DFT (r2SCAN) predicts that O6Si2Sn in C2, #5 has an average high-frequency dielectric constant of 2.659 and a static refractive index n(0) averaged over directions of 1.631.

PET-MAD-S 1.6 (machine-learned potential) predicts that MoS6W in C2/m, #12 has a Debye temperature from elastic constants of 410.1 K.

MVS predicts that Ag2S4SiSr in I222, #23 has a reciprocal of the direction-averaged inverse hole effective mass of 0.454 mₑ.

hybrid DFT (HSE06) predicts that Cl4Cs2I2Te in I4/mmm, #139 (at p = 3 GPa) has a computed E_g of 1.97 eV.

PET-OMat-S (machine-learned potential) predicts that CdGeNa2Se4 in I-42m, #121 has an arithmetic mean of the Voigt and Reuss shear moduli of 8.18 GPa, a Hill-averaged Young's modulus of 21.88 GPa, a single-crystal elastic constant C11 of 26.94 GPa, a single-crystal elastic constant C12 of 21.79 GPa, a single-crystal elastic constant C13 of 9.39 GPa and a single-crystal elastic constant C33 of 74.89 GPa.

SevenNet-0 (machine-learned potential) predicts that Co2Ni3Ru3 in Immm, #71 has a ΔH_f of 0.10 eV per atom.

HSE06+BSE gives KLiSe2Zn in I-4m2, #119 a real part of the complex refractive index at 589 nm with excitonic effects of 2.574.

HISS predicts that AgAuNb in Cmme, #67 has an atomic volume of 17.5 Å^3/atom.